wurtzite GaN in P63mc, Fe on Ga's site next to In on Ga's site, net spin 5 μB at charge 0 and 4 μB at charge -1, in a metastable form at charge -1 by DD-r2SCAN => acceptor ionization energy (0/−1) 3.09 eV, (0/−1) CTL below the CBM 0.60 eV
hydroxylated (-111) surface of monoclinic HfO<sub>2</sub> (2.3 terminal OH/nm², 2.3 bridging OH/nm², 2.3 H<sub>2</sub>O/nm²), C atom (bonded to O and 2 C, and to O of the surface) of intact adsorbed hexafluoroacetylacetone (enol), surface concentration Γ = 0.76 nm⁻² by r2SCAN on r2SCAN+rVV10 geometries (remark: at best metastable, as a reacted form is lower; a bond of the surface opens) => net Bader charge of the carbon atom in the ground state 1.17 e, net Bader charge of the core-ionized carbon atom, core-hole charge included 0.03 e, increase in the adsorbate's Bader electron population with the core hole (an overestimate of the charge transfer) 0.65
luzonite Ga3AlAs4 in P-43m, Sb on Al's site, an ordered alloy, with the pure elements as reservoirs by rev-vdW-DF2 with HSE06 band edges (remark: not checked against measurements) => defect formation energy E^f for a mid-gap Fermi level 2.78 eV, defect charge state q (E<sub>F</sub> at midgap) 1 e
the aqueous oxidation of the Si-Ge bond of SiH3-GeH3 (a cluster model of SiGe) by H2O2 with NH3, 3 further explicit waters, etchant at 1 mol/L, its parts already together, multistep oxidation by ωB97M-V/SMD//B3LYP-D4 (remark: this method missed its lab check; ωB97M-V's barriers for Ge and SiGe are far above those from measured etch rates) => overall free-energy barrier ΔG‡ (25 °C, largest climb from the reactants or any earlier minimum) 82.3 kJ mol⁻¹, log10 of the per-bond transition state theory rate in s⁻¹ at 25 °C with 1 M preformed etchant complex -1.6
Rh-Al compound RhAl in Pm-3m, No. 221, vacancy-mediated Co diffusion, substitutional on the Rh site, paired with V_Rh by PBEsol on r2SCAN geometries (remark: the same calculation in r2SCAN missed its lab check; an upper bound) => Q at fixed vacancy concentration 3.49 eV
O_i point defect near the interface of a-HfO<sub>2</sub> on a-InGaZnO<sub>4</sub>, layer: amorphous HfO<sub>2</sub>, distance from interface 2: 5.5 Å, bonded atoms: 2 Hf + 1 O (charge +2), 3 Hf (charge -2) by TASK (remark: one site in one model; the defect moves or rebonds away from this site; not converged with the cell's size; its depth differs with its charge; the same calculation in HSE06 missed its lab check) => effective correlation energy U for defect charge q = -1 -0.53 eV
gaseous SOF4, name: thionyl tetrafluoride by G0W0@ωB97X-D3(BJ)//ωB97X-D3(BJ) => binding energy of occupied level 7 counted down from the HOMO, degenerate levels counted once 18.8 eV, binding energy of occupied level 8 counted down from the HOMO, degenerate levels counted once 19.8 eV
a shorted capacitor of polar (Pca21) Hf0.5Zr0.5O2 (001) between Ta-ended TaN(111) electrodes, 8 cation planes thick, ordered alloy, rock-salt TaN strained to fit the film, abrupt single-domain model, polarization counted from cubic fluorite, with 1/2 O removed and 1/2 F added for each outermost cation at its top interface, polarized toward the top interface, at the interface that the polarization points away from by r2SCAN+rVV10 (remark: not checked against measurements; an electrode reconstructed) => Zr(film)–Ta(electrode) contacts per unit interface area 11.4 per nm², minimum distance between Zr in the film and Ta in the electrode 2.94 angstrom, average Zr(film)–Ta(electrode) bond length 3.35 angstrom
amorphous phase of In-Ga-Zn-O with 3:1:1 cation stoichiometry, O atom (neighbours Ga at 1.90 Å (which has 4 O), Zn at 2.01 Å (4 O), In at 2.17 Å (5 O), In at 2.28 Å (6 O)), non-defective cell, melt-quench realization 6 by DFT-r2SCAN (remark: not checked against measurements; a learned potential made the glass) => initial-state ΔBE(O 1s) vs. the O mean in the defect-free film 0.43 eV
Hf(OH)<sub>3</sub>–OHf(OH)<sub>3</sub> + H2O (aqueous Hf–O cleavage, HfO<sub>2</sub> cluster model), 1 further explicit water, in pure water, hydrolysis by LC-ωPBE-D3(BJ)/SMD//B3LYP-D4 (remark: this method missed its lab check; the change with temperature is unreliable; the metal has fewer neighbors than in many solids, so may react far more easily than its film; the metal may hold too few waters; ωB97M-V's barriers on metals are below measured ones; forms with a further bridge, which can be much lower, were left out) => decadic logarithm of the Eyring–Polanyi rate per bond in s⁻¹ at 80 °C in neat water 6.0, decadic logarithm of the Eyring–Polanyi rate per bond in s⁻¹ at 160 °C in neat water 7.3
antipolar orthorhombic Pbca Hf<sub>0.5</sub>Zr<sub>0.5</sub>O<sub>2</sub> with a barium cation fraction of 6.25% and a compensating oxygen-vacancy concentration of 3.12% of O sites, on a (111) polar-phase template at -2% epitaxial strain, in its own energetically favored orientation, one Hf<sub>15</sub>Zr<sub>15</sub>Ba<sub>2</sub>O<sub>62</sub> quasirandom configuration by r2SCAN+rVV10 => average Bader charge of Ba 1.54 e, average Bader charge of Hf 2.71 e, average Bader charge of Zr 2.67 e, average Bader charge of O -1.35 e
the aqueous cleavage of the Si-O bond of SiF3-OSiH3 (a cluster model of SiO2) by H2F3⁻, 3 further explicit waters, etchant at 1 mol/L, associative path by LC-ωPBE-D3(BJ)/SMD//B3LYP-D4 (remark: this method missed its lab check) => Gibbs energy at 25 °C of the 2nd TS (Si–F bond formation, 4 hydrogen transfers) minus that of the separated reactants 13.3 kJ mol⁻¹, free energy of intermediate 2 (an adduct) with respect to the isolated reactants at 25 °C -32.1 kJ mol⁻¹, G<sub>rel</sub> of the 3rd TS (Si-O bond-breaking step, T = 25 °C, zero at isolated reactants) -5.8 kJ mol⁻¹
amorphous Al2O3 between Mo(110) electrodes with 6.2 more O per nm², O atom (bonded to 2 Al at 1.72 to 1.88 Å and 1 Y at 2.17 Å; bonded to the added Y; 3.4 Å into the amorphous Al2O3 from the electrode's outer plane) at Y on Al's site (2.4 Å into the amorphous Al2O3 from the electrode's outer plane) in a stack by LAK ΔSCF on r2SCAN geometries (remark: atoms' shifts narrowly missed their lab check; one small model of the interface; the stack has a lower, rebuilt form; the shift's zero is unsure by a few tenths of an eV) => ΔBE(O 1s) vs. the defect-free a-Al<sub>2</sub>O<sub>3</sub> average at 3–5.5 Å from the metal -1.04 eV
amorphous Ga-Zn oxide (Ga:Zn = 5:1), Ga atom (bonded to 4 O; 3.82 Å from the defect) at interstitial H (charge +1; as a hydroxyl; nearest metals Ga at 2.4 Å, Zn at 2.5 Å, Ga at 3.0 Å, Ga at 3.1 Å and Ga at 3.2 Å) by LAK on r2SCAN geometries (remark: such values missed their lab check; a learned potential made the glass; the sign means little, as η is near 1) => ⁷¹Ga NMR quadrupolar coupling parameter C_Q 16.8 MHz
reaction Rh(acac)3* + H* → Rh(acac)2* + Hacac* on Rh(211) precovered with 10.1 H per nm², 1.78 nm² cell, Hacac: acetylacetone (enol), acac: acetylacetonate by RPBE//rev-vdW-DF2 (remark: the barrier may be too low, as DFT didn't follow the whole path; a lower path may have been missed; only an estimate, as no saddle converged) => E<sub>a</sub> relative to separately adsorbed reactants 1.74 eV
layered hexagonal (held flat) AlN with Ca on 16.7% of the cation sites and Ti on 16.7% of the cation sites, clamped to the wurtzite phase's (0001) plane at -3% biaxial strain, one quasi-random Al32Ca8Ti8N48 cell by DFT (LDA) (remark: not checked against measurements) => lattice constant a 3.132 angstrom, unit-cell dimension along the c axis 4.567 angstrom
interstitial O in amorphous In-Ga-Zn oxide (In:Ga:Zn = 2:1:2), at a site where it rests at charge 0 as a peroxide ion, with O bonded to Zn at 1.99 Å, Zn at 2.05 Å, and O bonded to Ga at 2.10 Å, In at 2.24 Å, Zn at 2.25 Å by DFT-r2SCAN (remark: a learned potential made the glass; not checked against measurements, and a related check on crystals missed; a single hole may be bound too weakly; one site in one model) => (−1/−2) CTL below the CBM 0.81 eV, (−1/−2) CTL above the VBM 0.30 eV
missing oxygen atom in amorphous In-Ga-Sn oxide with In, Ga and Sn in the atomic ratio 1:1:1 by HISS (remark: a learned potential made the glass; not checked against measurements; some of its traps are shallow in r2SCAN, and may ionise in a larger cell) => σ[ε(+2/0)], site-to-site 0.52 eV, σ of ε(+2/0) over sites, after any downhill hop at each charge 0.47 eV, σ[ε(+2/0)] over sites, both charges kept on one site 0.37 eV
magnesium oxide MgO, nearest-neighbor N<sub>O</sub>–V<sub>Mg</sub> pair, charge 0, spin 1/2, about Cs symmetry, nucleus: Mg with 5 O at 1.96 to 2.14 Å and 1 N at 2.10 Å, 2.1 Å from the atom with the most spin by DD-PBE0 on HSE06 geometries (remark: this charge is never the stable one) => e²qQ/h for ²⁵Mg -5.98 MHz, spin density integrated over the atom's Voronoi cell 0.031 electrons
ordered Hf<sub>0.5</sub>Zr<sub>0.5</sub>O<sub>2</sub> in Pc, No. 7, Pt<sub>Hf</sub> center, polar orthorhombic phase, Hf and Zr in alternate (001) planes, charge -3, spin 1/2, about C1 symmetry, nucleus: O with 2 Zr at 2.08 to 2.13 Å and 1 Hf at 2.14 Å, 2.71 Å from the atom with the most spin by r2SCAN on HSE06 geometries (remark: this charge is never the stable one; in a test radical the isotropic part was over 25% off the all-electron value) => ¹⁷O Fermi contact term -9.38 MHz, axial component of the ¹⁷O hyperfine tensor, (A∥ − A<sub>iso</sub>)/2 -1.35 MHz
Ni-Al compound NiAl in Pm-3m, No. 221, random substitution of nickel by ruthenium, c = 6.1/100 per lattice site, or 12% relative to Ni sites only by DFT-PBEsol => typical spacing from one ruthenium atom to the closest other ruthenium atom 3.69 angstrom, typical nearest-neighbor distance from Ru to Ni 2.85 angstrom, typical nearest-neighbor distance from Ru to Al 2.50 angstrom, typical spacing from one nickel atom to the closest other nickel atom 2.84 angstrom, typical nearest-neighbor distance from Ni to Al 2.46 angstrom, typical spacing from one aluminum atom to the closest other aluminum atom 2.83 angstrom
gas-phase oxidative-addition pathway from Mo(CH<sub>2</sub>CHCHCH<sub>2</sub>)<sub>2</sub> + CH<sub>3</sub>CH<sub>2</sub>I to Mo(CH<sub>2</sub>CHCHCH<sub>2</sub>)<sub>2</sub>(C<sub>2</sub>H<sub>5</sub>)I by transition-state theory with Eckart tunneling on PW6B95-D3(BJ)//ωB97X-D3(BJ) (remark: the same calculation in ωB97M-V missed its lab check on rates; needs a change of spin, so may be far slower; may be far slower at low pressure; backside and radical paths weren't searched) => log₁₀ k<sub>∞</sub> at 100 °C (singlet PES, k<sub>∞</sub> in cm³ molec⁻¹ s⁻¹) -16.2, log₁₀ k<sub>∞</sub> at 200 °C (singlet PES, k<sub>∞</sub> in cm³ molec⁻¹ s⁻¹) -16.3, log₁₀ k<sub>∞</sub> at 300 °C (singlet PES, k<sub>∞</sub> in cm³ molec⁻¹ s⁻¹) -16.3, log₁₀ k<sub>∞</sub> at 400 °C (singlet PES, k<sub>∞</sub> in cm³ molec⁻¹ s⁻¹) -16.3
the reaction Ni(dmap)2* → Ni(CH3N(CH3)CH2C(CH3)O)(dmap)* + H* on Ni/Si-terminated NiSi(111) precovered with 2.6 Si per nm², 1.54 nm² cell, dmap: 1-dimethylamino-2-propoxide by harmonic transition-state theory on optB88-vdW//rev-vdW-DF2 (remark: the same calculation in rev-vdW-DF2 missed its lab check on clean surfaces' barriers; the barrier may be too high, as the path starts above the reactants' lowest state; may be too fast, as any rise to the separated fragments isn't counted) => log10 k<sub>f</sub>(200 °C) in s⁻¹ 3.4, log10 k<sub>f</sub>(300 °C) in s⁻¹ 5.1, log10 k<sub>f</sub>(400 °C) in s⁻¹ 6.3, log10 of the fraction of gas-phase collisions with the surface that lead to reaction at 300 °C 0.0
amorphous La2Si2O7, reaction La-O + H2 → La-H + H-O of one molecule with one La-O bond, lowest found in a search over such bonds by r2SCAN on r2SCAN+rVV10 geometries (remark: the same calculation in r2SCAN+rVV10 missed its lab check on reaction energies; a learned potential made the glass; the search is unsure in glasses with a metal; the attacked bond doesn't fully break) => E(product) − E(empty glass) − E(free molecule) -0.09 eV